Computed values

- LaPtGe3 [I4mm, #107]: r2SCAN cell volume per atom 20.3 Å³/atom
- ordered In0.5Ga0.5S0.25Te0.75 [R3m, #160], neutral Te monovacancy (V_Te) (next to 6 In), 32-atom supercell, elemental reference states: LDA (remark: doubtful: it includes the strain energy of another functional's geometry) formation energy 1.81 eV
- Sr2CuCrO3S [P4/nmm, #129]: EV93 calculated max. energy gap near E_F 0.626 eV, calculated E_gap (HOMO-LUMO) 0.626 eV
- NiP2 [Pnnm], Co substituting for Ni, 1 in 8: PBEsol+DMFT largest screened d-shell local moment in the paramagnetic phase 0.036 μB, max. d-shell μ_inst 1.311 μB
- YMn2Al5 [I4/mmm, #139], neutral Mn monovacancy (V_Mn), calculated in a cell of 32 atoms: HSE06 DOS within ~0.4 eV of E_F 0.327 states/eV per atom, spin polarization near the Fermi level -31.00 %, total spin moment m_s of the cell 24.07 μB, largest on-site spin moment 3.772 μB
- (100) gadolinium manganite surface [Pnma, #62], 11.1 Å thick film: r2SCAN (remark: not the ground state) specific surface energy 1.12 J/m²
- palladium(II) selenite, neutral Se monovacancy (V_Se) in a sheet, calculated in a cell of 40 atoms: PBEsol (remark: doubtful) E_vac − E_VBM 5.26 eV
- (110) Rb2NaRuF6 surface [Fm-3m, #225], 12.0 Å thick film: r2SCAN+D3(BJ) (remark: doubtful: the reference from which the result counts may be unsound) specific surface energy 0.46 J/m²
- MgAg3Ga3 [R-3m, #166]: r2SCAN cell volume per atom 18.9 Å³/atom
- (110) Mg4YPt5 surface [P4/mmm, #123], 9.4 Å thick film: HSE06 (remark: doubtful: it includes the strain energy of another functional's geometry) specific surface energy 1.08 J/m²
- Zr4BTe4 [C2/m, #12], P replacing Te (P_Te) (4-fold site), 1 of 12 replaced: PET-OMAD-S (machine-learned potential) substitutional energy 0.53 eV
- 2H-SnS2 [P-3m1], sheet, 1 layer: r2SCAN+D3(BJ) average nearest-neighbor distance ⟨d_NN⟩ 2.570 Å, height difference Δz between the highest and lowest atoms 2.931 Å, lattice constant a 3.656 Å